Calculated properties

| Compound | Symmetry | System | Functional | Remark | Result |
|---|---|---|---|---|---|
| hydroxylated monoclinic HfO2(001), with 7.6 bridging OH per nm² | - | C atom (in C7H11HfN; bonded to 3 H and N; one of 2 alike) of the adsorbed product of the step O-H* + O-Hf(C5H5)(NMe2)2* → (O)2Hf(C5H5)(NMe2)* + HNMe2 (earlier: HfCp(NMe2)3 binds at O-H and loses NMe2 as HNMe2), coverage 0.95 per nm² | r2SCAN on r2SCAN+rVV10 geometries | the product may have lower forms | ground-state q_Bader(C) 0.35 e; Bader atomic charge q(C) in the core-hole final state, hole charge counted -0.77 e; screening electrons gained by the adsorbate with the core hole (Bader count, which overstates charge transfer) 0.16; highest minus lowest initial-state C 1s core-level shift (CLS) among like atoms 0.11 eV |
| AlN | - | Si–vacancy defect pair (Si_Al–V_N), charge +1, Cs symmetry, atom: the defect's Si, with 3 N as neighbours | RPBE at r2SCAN's lattice | - | highest local vibrational mode (LVM) frequency with only this atom allowed to move 462 cm⁻¹ |
| SiHCl2NH2 + NH3 → SiHCl(NH2)2 + HCl protolysis transition state in the gas phase | - | reaction path with 2S+1 = 1 | ωB97X-D3(BJ) | - | length of the Si-Cl bond being cleaved 3.19 Å; order of the breaking silicon-chlorine bond from Mayer analysis 0.15; length of the H-N bond being cleaved 1.19 Å; order of the breaking hydrogen-nitrogen bond from Mayer analysis 0.56; incipient Si–N bond distance 1.81 Å; Mayer's bond order for the nascent silicon-nitrogen bond 0.90 |
| H on O's site in a stack of amorphous Al2O3 between Ru(0001) electrodes | - | interface #1, 8.1 Å from the electrode's outermost atomic layer, in amorphous Al2O3, CN = 3 (Al), 10.5×10¹³/cm² | r2SCAN | one site in one model; includes another atom's leaving its site; includes a wider rearrangement of the stack; not checked against measurements | formation energy with the electron reservoir at the electrode Fermi level and H2 and O2 molecules as the atomic reservoirs 2.41 eV |
| gaseous Mg(iPr)Cl | - | name: chloro(isopropyl)magnesium | binary-encounter-Bethe (BEB) theory on G0W0 levels//ωB97X-D3(BJ) | this method missed its lab check | maximum total electron ionization cross section σ_max 15.6 Å² |
| 2H-MoSe2 | - | Li in an interstitial position (Li_i), chemical potentials referenced to the elemental phases | HSE06 | a lower state may be missing; not checked against measurements | formation energy for EF in the middle of the band gap -0.74 eV; ground-state defect charge for EF − EV = Eg/2 1 e; defect formation energy of the +1 charge state for EF at the valence band edge -1.45 eV |
| wurtzite CdS | P63mc | interstitial Pd, with the pure elements as reservoirs | rev-vdW-DF2 with HSE06 band edges | a lower state may be missing; not checked against measurements | formation energy for EF in the middle of the band gap 1.31 eV; ground-state defect charge for EF − EV = Eg/2 0.00 e |
| a single W adatom on Ta(110) under 3% of biaxial compression | - | - | PBEsol | the same calculation in r2SCAN+rVV10 missed its lab check on metal adatoms | E_ads (vs. isolated atom, negative = bound) -7.171 eV |
| diffusion of Re along the Mo(110)–TiN(111) coincidence boundary, TiN being Ti-terminated | - | surface cell ratio 14:13, misorientation 0.8°, ε1 = 0.2% and ε2 = -2.7% in TiN | RPBE | the same calculation in r2SCAN missed its lab check; an idealized interface | diffusion barrier of the Re_MoV_Mo pair along [-111] 1.33 eV; diffusion barrier of the Re_MoV_Mo pair along [1-12] 1.33 eV |
| monoclinic Ga2O3 | - | Ca–In defect pair (Ca_Ga–In_Ga), charge 0, spin 1/2, on the Ga site with 6 O at a mean 2.00 Å and the Ga site with 6 O at a mean 2.00 Å, about C1 symmetry, nucleus: Ga with 4 O at 1.81 to 1.90 Å, 1.9 Å from the atom with the most spin | HSE06 | the isotropic part lacks core polarization | ⁶⁹Ga isotropic hyperfine coupling -74.7 MHz; b(⁶⁹Ga) (axial hf term, A∥ = a + 2b) 1.97 MHz |
| substrate-free Hf0.5Zr0.5O2 film 6 cation layers thick, cut parallel to the (001) plane of the antipolar Pbca crystal | - | Miller indices w.r.t. a = 10.0, b = 5.2, c = 5.1 Å, alternating Hf/Zr planes, clean, 1 V_O and 2 Gd_Hf per 53 Å², dopants in the outermost cation plane | PBEsol on r2SCAN+rVV10 geometries | the same calculation in r2SCAN+rVV10 missed its lab check; includes a lasting rearrangement of the host; the doped film is only metastable with the dopants in the middle; includes a rearrangement of a face with the dopants in the middle | segregation energy E_seg relative to the centre of the film (negative if favourable) -0.637 eV per Gd |
| amorphous In-Ga-Zn-O (In:Ga:Zn = 5:1:6) | - | Zn atom (neighbours O at 1.91, 1.93, 2.09 and 2.12 Å; nearest metal Zn at 2.80 Å), defect-free, melt-quenched sample 7 | HSE06 ΔSCF on r2SCAN geometries | not checked against measurements; a learned potential made the glass | Zn 2p core-level shift (CLS) from the mean Zn binding energy in the pristine film 0.58 eV |
| antiparallel bilayer of MoGe2N4 in AbBcBbA AcCbCcA stacking | - | sites labeled bottom to top, uppercase for anions and lowercase for cations | r2SCAN+rVV10 | not checked against measurements | energy of this stacking minus that of AbBcBbA BaAcAaB stacking 103.62 meV per unit cell; interlayer separation measured between the facing planes of atoms 3.411 Å |
| hydroxylated anatase TiO2(001), with 4.7 terminal OH per nm² | - | reaction OH* + AcOH → OAc* + H2O (surface group's replacement), 1.28 nm² cell | RPBE//r2SCAN+rVV10 | not checked against measurements; a higher saddle may lie on the way; the saddle covers only a later part of the step; the saddle covers only part of the step | ΔE‡_rev (adsorbed products) -0.12 eV |
| adsorbate-free m-WO3(001) | - | etch step *OH + *OH → *O + H2O(g) (H2O forming from OH and a neighbouring OH; once the site has reacted with 2 HF), 1.08 nm² supercell | RPBE//r2SCAN+rVV10 | not checked against measurements; a better way to the gas may need less; the initial surface may have a lower form | effective activation energy Ea,eff (largest uphill climb from any state to a later one, desorption included) 1.45 eV |
| amorphous In-Ga-Zn oxide (In:Ga:Zn = 1:4:1) | - | O atom (bonded to 1 In, 1 Ga and 2 Zn; 3.31 Å from the defect) at interstitial H (charge -1; as a hydroxyl; nearest metals Zn at 2.7 Å, In at 2.7 Å, In at 3.1 Å, Zn at 3.2 Å and Ga at 3.3 Å) | r2SCAN | such values missed their lab check; a learned potential made the glass; metals trap two of the electrons, and in HSE06 such forms are almost never as stable as charge +1 | ¹⁷O quadrupolar coupling constant C_Q 2.32 MHz; EFG tensor asymmetry 0.86 |